DFT results

Crystal & Symmetry & System & Theory & Remark & Result & measured \\
\hline
BiYO3 & R3c, #161 & hydrogen interstitial defect (H_{i}), growth conditions giving the lowest defect formation energy & r2SCAN with HSE06 band edges & further charges may be stable & formation energy (charge +1, Fermi level at VBM) -1.53 eV; formation energy (charge -1, Fermi level at VBM) 4.37 eV & - \\
fergusonite NbLuO4 & C2/c, #15 & zirconium replacing lutetium (ZrLu), growth conditions giving the lowest defect formation energy & r2SCAN with HSE06 band edges & further charges may be stable & formation energy (charge +1, Fermi level at VBM) -3.82 eV; formation energy (charge 0, Fermi level at VBM) 0.42 eV & - \\
SrS2C2N2 & C2/c, #15 & (001) surface plane, N termination above C, from the bulk band edges & HSE06 & - & electron affinity χ 2.53 eV & - \\
Sc2CF2 & P-3m1, #164 & boron replacing carbon (BC) & HSE06 & - & (+/0) donor level above the valence band 0.65 eV; (+/0) donor level below the conduction band 1.20 eV; (0/−) acceptor level below the conduction band 0.70 eV & - \\
T-TaYO4 & I41/a, #88 & (101) surface plane, O termination above Y & r2SCAN & - & energy separation of unfilled surface states below the conduction-band bottom 0.29 eV; direction-averaged surface stress (tensile positive) 3.0 N/m & - \\
Be2GeSiP4 & I-4, #82 & aluminum replacing silicon (AlSi), growth conditions giving the lowest defect formation energy & r2SCAN with HSE06 band edges & - & defect formation energy at mid-gap 0.40 eV & - \\
orthorhombic ZnGeN2 & - & nitrogen interstitial (N_{i}) & r2SCAN with HSE06 band edges & - & (2+/+) double donor level above the valence band 0.94 eV; (2+/+) double donor level below the conduction band 2.31 eV; (+/0) donor level above the valence band 1.64 eV; (+/0) donor level below the conduction band 1.61 eV; (0/−) acceptor level above the valence band 2.73 eV; (0/−) acceptor level below the conduction band 0.52 eV & - \\
fluorite CeO2 & - & scandium replacing cerium (ScCe) & HSE06 & shallow levels aren't counted & lowest charge at which the defect is stable -1 e & - \\
anti-La2O3-type Mg3Sb2 & - & (10-11) surface plane, Mg termination above Sb & r2SCAN+rVV10 & - & outward displacement of the outermost Mg atoms relative to the slab centre -0.23 angstrom & - \\
Ca2Sb2S5 & P21/c, #14 & sulfur-site vacancy (VS), 4e site (0.5, 0.01, 0.65) & HSE06 & further charges may be stable & (2+/0) transition level above the valence band 0.87 eV; (2+/0) transition level below the conduction band 1.27 eV & - \\
Y2PdSi3 & Fmmm & (001) surface, ending in half a plane of Y over 2 Si & r2SCAN & - & surface energy σ 1.70 J/m² & - \\
ferroelectric orthorhombic HfO2 & - & magnesium–silicon complex (MgHf–SiHf) & r2SCAN & the host may rearrange around Mg_Hf–Si_Hf(0) & (0/2−) transition level above the valence band 0.92 eV & - \\
Ba7Ge6 & Pnma, #62 & (010) surface plane, BaGe2 termination above Ba & r2SCAN & - & vacuum work function 2.37 eV & - \\
CuGa0.625B0.375Se2 & I-42d, #122 & substitutionally disordered alloy & r2SCAN & - & formation enthalpy -0.41 eV/atom & - \\
Ag10Si4O13 & P-1, #2 & silver-site vacancy (VAg), site multiplicity 2, Wyckoff letter i, coordinates 0.21, 0.17, 0.56 & r2SCAN with HSE06 band edges & further charges may be stable & (0/−) acceptor level above the valence band 0.82 eV; (0/−) acceptor level below the conduction band 0.81 eV & - \\
SnRu2La5 & I4/mcm, #140 & (001) surface plane, half a plane of Sn termination above 2 La & r2SCAN & - & vacuum work function 3.83 eV & - \\
beta-Nb2CuO6 & - & neutral copper-site vacancy (VCu), Cu-rich limit & r2SCAN & - & E_form 3.65 eV & - \\
HgCd2Te3 & Cmc21 & interstitial Te & r2SCAN+rVV10 with HSE06 band edges & - & (2+/+) double donor level above the valence band 0.19 eV; (2+/+) double donor level below the conduction band 0.88 eV; (+/0) donor level above the valence band 0.27 eV; (+/0) donor level below the conduction band 0.79 eV & - \\
Sb2S3 & P21/m & - & r2SCAN+rVV10 & - & closest Sb–S contact distance 2.46 angstrom & - \\
Pt2BaO6 & P-31m, #162 & (10-12) surface plane, O termination above Pt & r2SCAN & - & sphere-integrated magnetisation of the outermost platinum atoms 0.68 Bohr magnetons & - \\
CsCl-type CoSi & - & (110) surface plane, CoSi termination above CoSi & r2SCAN & - & vacuum work function 4.86 eV & CoSi (P213): work function 4.87 eV (polycrystal) \\
NiCo2 & Cmcm, #63 & (110) surface plane, half a plane of Co termination above CoNi & r2SCAN & - & sphere-integrated magnetisation of the outermost cobalt atoms 2.08 Bohr magnetons; sphere-integrated magnetisation of the outermost nickel atoms 0.84 Bohr magnetons & - \\
Ba3Al4O9 & P-1 & Si on Al's site, site 2i at 0.26 0.72 0.43 & r2SCAN with HSE06 band edges & further charges may be stable & number of unpaired electrons in the +1 charge state 0.00; number of unpaired electrons in the 0 charge state 1 & - \\
Ba3MgSb2O9 & P63/mmc & W on Sb's site & HSE06 & - & (+/0) donor level above the valence band 3.80 eV; (+/0) donor level below the conduction band 1.02 eV; (0/−) acceptor level above the valence band 4.53 eV; (0/−) acceptor level below the conduction band 0.29 eV & - \\